First-principles data

HfWO4 in Pc, +1.6% biaxial strain in the (010) plane / PET-MAD-S 1.6 (machine-learned potential) / volume 11 Å³ per atom